Compound, System, Method, Remark, ΔΔE_ads vs. clean surface (positive = weaker binding) [eV]
RuCl2(CO)3 on CH3-precovered Ru(0001) (3.9 CH3/nm²), 1.02 nm² cell, optB88-vdW//rev-vdW-DF2, the same calculation in rev-vdW-DF2 missed its lab check on clean surfaces; it may split as it lands; an adsorbed state may be short-lived, 0.26